DFT results

Calculations on C$_{2}$H$_{10}$N$_{2}$O$_{6}$P$_{2}$Zn$_{2}$ (No. 14) with r²SCAN+rVV10 yield a mean Bader charge on nitrogen atoms of -1.20 e, a mean Bader charge on hydrogen atoms of 0.08 e, a mean Bader charge on zinc atoms of 1.36 e, a mean Bader charge on carbon atoms of 0.33 e, a mean Bader charge on phosphorus atoms of 3.67 e and a mean Bader charge on oxygen atoms of -1.53 e.

With r2SCAN, we obtain for NbTi$_{5}$Zn$_{2}$ (No. 139) a mean Bader charge on titanium atoms of 0.75 e, a mean Bader charge on niobium atoms of -1.37 e and a mean Bader charge on zinc atoms of -1.18 e.

Calculations on Cu$_{3}$Fe$_{2}$O$_{18}$Se$_{6}$ (No. 14) with r²SCAN+U yield a mean Bader charge on copper atoms of 1.30 e, a mean Bader charge on iron atoms of 1.99 e, a mean Bader charge on selenium atoms of 2.10 e and a mean Bader charge on oxygen atoms of -1.14 e.

Calculations on monazite-type bismuth phosphate (No. 14) with r2SCAN yield a mean Bader charge on bismuth atoms of 2.18 e, a mean Bader charge on phosphorus atoms of 3.86 e and a mean Bader charge on oxygen atoms of -1.51 e.

With r²SCAN+rVV10, we obtain for AcBr$_{8}$RbSn$_{2}$ (No. 2) a mean Bader charge on rubidium atoms of 0.85 e, a mean Bader charge on actinium atoms of 2.18 e, a mean Bader charge on tin atoms of 1.21 e and a mean Bader charge on bromine atoms of -0.68 e.

Calculations on Fe$_{6}$Ge$_{6}$Hf (No. 191) with r2SCAN yield a mean Bader charge on hafnium atoms of 1.55 e, a mean Bader charge on iron atoms of 0.15 e and a mean Bader charge on germanium atoms of -0.41 e.

Calculations on LuCu3Fe4O12 (Im-3) with r²SCAN+U yield a mean Bader charge on lutetium atoms of 2.25 e, a mean Bader charge on copper atoms of 1.27 e, a mean Bader charge on iron atoms of 1.93 e and a mean Bader charge on oxygen atoms of -1.15 e.

With r2SCAN, we obtain for Au$_{4}$Ca$_{2}$Ga$_{3}$Sn (No. 115) a mean Bader charge on calcium atoms of 1.47 e, a mean Bader charge on gold atoms of -1.08 e, a mean Bader charge on gallium atoms of 0.35 e and a mean Bader charge on tin atoms of 0.35 e.

With r2SCAN, we obtain for La3Ni6Zn2 (Im-3m) a mean Bader charge on lanthanum atoms of 1.09 e, a mean Bader charge on nickel atoms of -0.48 e and a mean Bader charge on zinc atoms of -0.18 e.

Calculations on HfSn$_{3}$Ti$_{5}$ (No. 193) with r2SCAN yield a mean Bader charge on hafnium atoms of 0.62 e, a mean Bader charge on titanium atoms of 0.81 e and a mean Bader charge on tin atoms of -1.55 e.

Calculations on Au$_{8}$In$_{2}$Zn (No. 71) with r2SCAN yield a mean Bader charge on gold atoms of -0.31 e, a mean Bader charge on zinc atoms of 0.69 e and a mean Bader charge on indium atoms of 0.91 e.

With r2SCAN, we obtain for As$_{3}$LaZn$_{3}$ (No. 148) a mean Bader charge on lanthanum atoms of 1.68 e, a mean Bader charge on zinc atoms of 0.54 e and a mean Bader charge on arsenic atoms of -1.10 e.

With r2SCAN, we obtain for Ca$_{2}$CuInRh (No. 44) a mean Bader charge on calcium atoms of 1.33 e, a mean Bader charge on rhodium atoms of -1.47 e, a mean Bader charge on copper atoms of -0.77 e and a mean Bader charge on indium atoms of -0.43 e.

With r2SCAN, we obtain for Ce$_{6}$Mg$_{2}$Pu (No. 12) a mean Bader charge on cerium atoms of 0.27 e, a mean Bader charge on plutonium atoms of -1.08 e and a mean Bader charge on magnesium atoms of -0.26 e.

Calculations on As$_{3}$Ir$_{4}$La$_{2}$P (No. 115) with r2SCAN yield a mean Bader charge on lanthanum atoms of 1.61 e, a mean Bader charge on iridium atoms of -0.68 e, a mean Bader charge on arsenic atoms of -0.09 e and a mean Bader charge on phosphorus atoms of -0.22 e.

With r²SCAN+rVV10, we obtain for InBi (F-43m) a mean Bader charge on indium atoms of 0.42 e and a mean Bader charge on bismuth atoms of -0.42 e.

Calculations on C$_{12}$H$_{21}$BrO$_{3}$ (No. 2) with r²SCAN+rVV10 yield a mean Bader charge on carbon atoms of 0.22 e, a mean Bader charge on hydrogen atoms of 0.06 e, a mean Bader charge on oxygen atoms of -1.19 e and a mean Bader charge on bromine atoms of -0.23 e.

With r²SCAN+rVV10, we obtain for Ca$_{3}$I$_{8}$Tl$_{2}$ (No. 12) a mean Bader charge on thallium atoms of 0.64 e, a mean Bader charge on calcium atoms of 1.52 e and a mean Bader charge on iodine atoms of -0.73 e.

Calculations on Mg$_{30}$NiO$_{32}$Ti (No. 123) with r²SCAN+U yield a mean Bader charge on magnesium atoms of 1.74 e, a mean Bader charge on nickel atoms of 0.67 e, a mean Bader charge on titanium atoms of 1.97 e and a mean Bader charge on oxygen atoms of -1.72 e.

Calculations on AlGaMg$_{14}$ (No. 38) with r2SCAN yield a mean Bader charge on gallium atoms of -2.90 e and a mean Bader charge on aluminum atoms of -3.08 e.

With r²SCAN+rVV10, we obtain for Fe$_{4}$S$_{5}$ (No. 85) a mean Bader charge on iron atoms of 1.01 e and a mean Bader charge on sulfur atoms of -0.81 e.

With r2SCAN, we obtain for CaSn$_{2}$Zn$_{2}$ (No. 129) a mean Bader charge on calcium atoms of 1.44 e, a mean Bader charge on zinc atoms of -0.12 e and a mean Bader charge on tin atoms of -0.60 e.

With r²SCAN+U, we obtain for vanadium(III) oxyfluoride (VOF) (No. 14) a mean Bader charge on vanadium atoms of 1.99 e, a mean Bader charge on oxygen atoms of -1.19 e and a mean Bader charge on fluorine atoms of -0.80 e.

With r²SCAN+rVV10, we obtain for RbSO2Br (Pmmn) a mean Bader charge on rubidium atoms of 0.89 e, a mean Bader charge on sulfur atoms of 2.31 e, a mean Bader charge on bromine atoms of -0.55 e and a mean Bader charge on oxygen atoms of -1.32 e.